Within r2SCAN meta-GGA, Pd on Al's site in RuAl (Pm-3m) (remark: not checked against measurements) is found to have a solution energy of Pd relative to bulk Pd and bulk Al of 2.40 eV.
Within r2SCAN meta-GGA, Co on the Nb site (Co_Nb) in diniobium nitride (#162) (remark: not checked against measurements) is found to have a solution energy of Co relative to bulk Co and bulk Nb of 2.40 eV.
Ga_i in amorphous Ti42C17N41 (inserted into the largest voids, then relaxed, average over sites) was studied in r2SCAN meta-GGA (remark: not checked against measurements; a learned potential made the glass), where its solution energy relative to bulk Ga equals 0.82 eV.
Within r²SCAN+rVV10, one He atom in amorphous carbon-doped silicon oxide (SiCOH) with a methyl/Si molar ratio of unity (represented by Si22C22O33H66) (most stable location in one simulation box, center-to-nearest-atom distance in undisturbed glass: 2.59 Å, shortest contact: He···H 2.67 Å) (remark: not checked against measurements; the glass is a bond-switching model) is found to have an incorporation energy relative to the isolated gas species (negative if bound) of -0.03 eV and a vibrational zero-point contribution to the solution energy E_sol of 0.02 eV.
Within RPBE on r²SCAN geometries, interstitial Cu in Ti3SiC2 (P63/mmc) (remark: not checked against measurements) is found to have a solution energy of Cu relative to bulk Cu of 0.78 eV.
Within RPBE on r²SCAN geometries, Au_i in amorphous TaC (inserted into the largest voids, then relaxed, average over sites) (remark: not checked against measurements; a learned potential made the glass; the glass settled further at some sites) is found to have a solution energy relative to bulk Au of 0.71 eV.
Within HSE06 on r²SCAN geometries, interstitial Na in a-SiOₓ with stoichiometry parameter x = 1.5 (q = +1, EF = Eg/2 above the VBM, average of the lowest-energy sites of all cells) (remark: not checked against measurements; the glass is a bond-switching model) is found to have a solution energy with a gas-phase Na atom as reference of -1.97 eV.
Ag on N's site in TiAlN2 (I41/amd) (an ordered alloy) was studied in RPBE on r²SCAN geometries (remark: not checked against measurements), where its solution energy of Ag relative to bulk Ag and N2 equals 9.56 eV.
Within r²SCAN+rVV10, one Ne atom in densified amorphous SiO2 (at one cell's lowest site, centred 2.77 Å from the nearest atom of the undisturbed glass, closest contact Ne to O 2.79 Å) (remark: not checked against measurements; the glass is a bond-switching model) is found to have an incorporation energy relative to the isolated gas species (negative if bound) of -0.14 eV and a vibrational zero-point contribution to the solution energy E_sol of 0.02 eV.
The Cl interstitial (Cl_i) in copper (#225) (most stable position, Cl coordination: 6 Cu, Cl source: Cl2(g)) was studied in PBEsol on rescaled r²SCAN geometries (remark: not checked against measurements; the small cell strains the interstitial, raising its energy), where its energy of solution ΔE_sol (ZPE not included) equals 4.08 eV and its zero-point-corrected dissolution energy (zero-point term from r²SCAN) equals 4.11 eV.
One CO2 molecule in Si30C10O55H30 supercell representing OSG (SiCOH) with 1 terminal methyl per 3 Si (most stable location in one simulation box, center-to-nearest-atom distance in undisturbed glass: 2.87 Å, shortest contact: O···H 2.83 Å) was studied in r²SCAN+rVV10 (remark: not checked against measurements; the glass is a bond-switching model), where its incorporation energy relative to the isolated gas species (negative if bound) equals -0.43 eV and its vibrational zero-point contribution to the solution energy E_sol equals 0.02 eV.
Mo on the Ti site (Mo_Ti) in titanium trialuminide (#139) (rich limits from the elemental reference phases or the onset of spontaneous vacancy formation, neglecting secondary compound phases) was studied in r2SCAN meta-GGA (remark: not checked against measurements), where its Mo impurity formation energy in the Ti-rich limit, referenced to bulk Mo equals 0.12 eV and its Mo impurity formation energy in the Al-rich limit, referenced to bulk Mo equals -1.62 eV.
The Pd interstitial (Pd_i) in titanium disilicide (#70) was studied in RPBE on r²SCAN geometries (remark: not checked against measurements), where its solution energy of Pd relative to bulk Pd equals 1.98 eV.
Within r²SCAN+rVV10 on rescaled r²SCAN geometries, one hydrogen atom captured by a single vacancy in aluminum (#225) (H coordinated by 3 Al, vacancy formation energy included, H referenced to gas-phase H2) (remark: not checked against measurements) is found to have an energy of solution ΔE_sol (ZPE not included) of 1.18 eV and a zero-point-corrected dissolution energy (zero-point term from r²SCAN) of 1.22 eV.
Within r²SCAN on r²SCAN+rVV10 geometries, one Ne atom in carbon-doped oxide (SiCOH) with two CH3 for every three Si (amorphous Si27C18O45H54 model) (most stable location in one simulation box, center-to-nearest-atom distance in undisturbed glass: 2.87 Å, shortest contact: Ne···H 2.90 Å) (remark: not checked against measurements; the glass is a bond-switching model) is found to have an incorporation energy relative to the isolated gas species (negative if bound) of -0.07 eV.
N bound to the Os vacancy in OsAl (#221) (N neighbouring 2 Al and 3 Os, vacancy creation included, N from NH3 precursor giving off H2, Os removed to its elemental phase) was studied in RPBE on rescaled r²SCAN geometries (remark: not checked against measurements), where its energy of solution ΔE_sol (ZPE not included) equals 2.99 eV and its zero-point-corrected dissolution energy (zero-point term from r²SCAN) equals 2.60 eV.